BeZn (space group #166) was studied in PBE (remark: doubtful: it includes the strain energy of another functional's geometry), where its energy of mixing from Be and Zn in the P63/mmc structure equals 121.9 meV/atom.